Q: What does HSE06 ΔSCF on r2SCAN geometries give for the (S_O + Sr_Hf) complex in m-hafnium oxide (charge 0, on the O site with 3 Hf at 2.04 to 2.14 Å, atom: S with 1 O at 1.68 Å, 5 Hf at 2.42 to 3.25 Å and 1 Sr at 2.72 Å, part of the defect) (remark: such values missed their lab check, which had only other elements)?
A: The S 2p BE shift referenced to the sulfur-on-oxygen defect with charge 0 is 2.88 eV.

Task: estimate the r2SCAN ΔSCF result for Cl_S in sphalerite (zinc sulfide) (charge +1, atom: S with 4 Zn at 2.29 to 2.36 Å, 3.8 Å from the defect) (remark: such values missed their lab check, which had only other elements).
Answer: S 2p XPS chemical shift relative to the defect-free host 0.45 eV, initial-state component of the sulfur 2p XPS chemical shift, referenced to the defect-free host 0.45 eV and ΔEB(S 2p) due to final-state effects (vs. the pristine host) 0.00 eV